Task: estimate the DFT (PBEsol) result for silver incorporated on the nickel sublattice (site 1 of 2) in CaNi4O8 (space group No. 166) (site fraction 1/8).
Answer: a 5.729 Å, unit-cell edge length c 16.64 Å, average distance from the dopant site to its 6 nearest neighbors 2.116 Å and volume change per atom 4.550 %

Task: estimate the DFT (PBEsol) result for the (100) surface of VPd5 (space group Cmmm) (3.8 Å film).
Answer: magnetic moment per atom 0.1 μB/atom

Q: What does vdW-DF3-opt2 give for the (001) surface of Zr2O (space group P42/mnm) (8.1 Å film)?
A: The work function Φ is 3.6 eV.

Task: estimate the HSEsol result for Lu2BiO2(101) (space group No. 139) (slab thickness = 10.9 Å) (remark: doubtful: it includes the strain energy of another functional's geometry).
Answer: specific surface energy 1.1 J/m2

Q: What does MACE-MPA-0 (machine-learned potential) give for CsKMnCl4Br2 (space group No. 119)?
A: The polycrystalline transverse sound velocity is 1.307 km/s and the elastic-constant Debye temperature TD is 136.3 K.

Q: What does DFT (r2SCAN) give for the (100) surface of Fe3RhPd2 (space group Cmmm) (5.7 Å film)?
A: The work function Φ is 4.6 eV.

Task: estimate the r2SCAN+D3(BJ) result for a neutral gallium-site vacancy (site 7 of 7) in Ga7P3AsSb3 (space group No. 8) (relative to the pure elements, supercell of 42 atoms).
Answer: defect formation energy 2.6 eV

Q: What does WC give for Mg4CuIn(001) (space group No. 15) (slab thickness = 9.9 Å)?
A: The computed band gap is 0.0 eV.

Task: estimate the DFT (r2SCAN) result for SrLaTi2O6 (space group No. 31).
Answer: a 7.837 Å, lattice parameter b 5.542 Å and unit-cell edge length c 5.553 Å

Task: estimate the SCAN result for an isolated sheet of In3GaTe2Se2 (remark: doubtful).
Answer: valence band maximum below the vacuum level 5.8 eV

Q: What does MACE-MPA-0 (machine-learned potential) give for ScTi2Fe3 (space group No. 123) (remark: without LO-TO splitting)?
A: The ω_max(Γ) is 314 cm-1.

Task: estimate the DFT (PBEsol) result for Ba2RhPdGa(100) (space group No. 129) (slab thickness = 8.9 Å).
Answer: DOS within ~0.2 eV of EF 0.579 states/eV per atom

Q: What does r2SCAN+rVV10 give for lead incorporated on the thallium sublattice in KTlI2 (space group No. 166) (site fraction 1/7)?
A: The total spin magnetic moment of the cell is 1 μ_B and the largest local magnetic moment (spin contribution) is 0.478 μ_B.

Q: What does DFT (PBEsol) give for TiTa5NiPt (space group No. 25)?
A: The computed band gap is 0.0 eV.

Task: estimate the DFT (r2SCAN) result for the neutral sodium self-interstitial in Na3LaCl6 (space group No. 148) (relative to the pure elements, supercell of 30 atoms).
Answer: defect formation energy 0.4 eV

Task: estimate the r2SCAN+D3(BJ)+SOC result for La5Ag4(010) (space group No. 12) (slab thickness = 6.0 Å).
Answer: DOS within ~0.2 eV of EF 1.092 states/eV per atom

Q: What does MACE-MPA-0 (machine-learned potential) give for TiMoCu(100) (space group No. 129) (slab thickness = 4.7 Å)?
A: The specific surface energy is 2.3 J/m2.

Q: What does hybrid DFT (HSE06) give for TaNbSnTe6 (space group Cm)?
A: The DOS within ~0.4 eV of EF is 0.391 states/eV per atom.

Task: estimate the DFT (PBEsol) result for Ru2Ni3Al2Si3 (space group No. 38).
Answer: polycrystalline transverse sound velocity 3.109 km/s and elastic-constant Debye temperature TD 457.6 K

Task: estimate the DFT (LDA) result for ScNbCo2 (space group No. 123).
Answer: magnetic moment per atom 0.0 μB/atom

Q: What does optB88-vdW give for RuIr(10-10) (space group No. 164) (slab thickness = 9.4 Å)?
A: The computed band gap is 0.0 eV.

Task: estimate the PET-OMat-S (machine-learned potential) result for a neutral gallium-site vacancy in InGaAs2 (space group No. 115) (relative to the pure elements, supercell of 32 atoms).
Answer: defect formation energy 2.9 eV

Q: What does hybrid DFT (HSE06) give for CsRbPdH4 (space group I-4m2)?
A: The elastic-constant Debye temperature TD is 148.5 K.

Task: estimate the DFT (LDA) result for tungsten incorporated on the molybdenum sublattice (next to 2 Mo, 5 Se and 1 Te) in Mo2Se3Te (space group No. 6) (site fraction 1/8).
Answer: DOS within ~0.4 eV of EF 0.320 states/eV per atom

Q: What does HSEsol give for BaMn2Bi2(101) (space group No. 139) (slab thickness = 8.6 Å) (remark: not the ground state; doubtful: it includes the strain energy of another functional's geometry)?
A: The specific surface energy is 0.7 J/m2.

Task: estimate the SevenNet-l3i5 (machine-learned potential) result for a neutral platinum-site vacancy (4-fold site) in LaPt4Zn2Al (space group No. 166) (relative to the pure elements, supercell of 32 atoms).
Answer: defect formation energy 1.1 eV

Task: estimate the DFT (PBEsol) result for a neutral magnesium-site vacancy in MgLaScIn (space group No. 216) (relative to the pure elements, supercell of 32 atoms).
Answer: defect formation energy 0.9 eV

Q: What does r2SCAN+SOC give for the (11-20) surface of LaYAsSb (space group R3m) (6.5 Å film) (remark: doubtful: it includes the strain energy of another functional's geometry)?
A: The specific surface energy is 1.2 J/m2.

Task: estimate the DFT (r2SCAN) result for the neutral silicon self-interstitial in La8SiBi5 (space group No. 82) (periodic cell with 28 atoms).
Answer: maximum host-atom displacement Δr_max 1.071 Å

Task: estimate the DFT (r2SCAN) result for indium incorporated on the gallium sublattice (4-fold site) in YRh2Ga2 (space group No. 67) (site fraction 1/12).
Answer: a 6.015 Å, lattice parameter b 6.008 Å, unit-cell edge length c 9.950 Å, average distance from the dopant site to its 4 nearest neighbors 2.632 Å and volume change per atom 1.346 %

Q: What does hybrid DFT (HSE06) give for a neutral Mo vacancy in Y3MoC3 (space group Cmcm) (28-atom cell)?
A: The DOS within ~0.4 eV of EF is 0.243 states/eV per atom.

Q: What does DFT (PBEsol) give for Nb8Pt (space group No. 139) (remark: without LO-TO splitting)?
A: The ω_max(Γ) is 239 cm-1.